Calculated properties

We ran PBEsol ΔSCF on HSE06 geometries on a Zr atom (bonded to 6 O at 2.10 to 2.30 Å and 1 Cl at 2.42 Å; bonded to the added Cl; 1.7 Å into the orthorhombic Hf0.5Zr0.5O2 from the interface) at an O vacancy with added Cl (charge 0; spin moment 1 μB; 0.6 Å into the orthorhombic Hf0.5Zr0.5O2 from the interface) in a stack of o-Hf0.5Zr0.5O2(100) on a-SiO2 (remark: atoms' shifts narrowly missed their lab check; one small model of the interface; the alloy is an ordered stand-in; the mean of any spin-split line) and found that its core-level Zr 3d binding-energy shift (relative to the same atom without the defect) is -1.08 eV.
We ran LAK ΔSCF on r²SCAN geometries on a Zr atom (bonded to 5 O at 2.05 to 2.18 Å and 1 N at 2.72 Å; 2.4 Å from the defect's centre; 2.7 Å into the amorphous ZrO2 from the electrode's outer plane) at an O vacancy (1.9 Å into the amorphous ZrO2 from the electrode's outer plane) in a stack of amorphous ZrO2 capacitor with TiN(001) electrodes and 5.2 excess O atoms per nm² (remark: atoms' shifts narrowly missed their lab check; one small model of the interface; a lower structure may be missing; a final state screened by an electron from the metal, up to 1 eV under the poorly screened one; without the defect, a final state screened by an electron from the metal, up to 1 eV under the poorly screened one) and found that its core-level Zr 3d binding-energy shift (relative to the same atom without the defect) is -0.56 eV.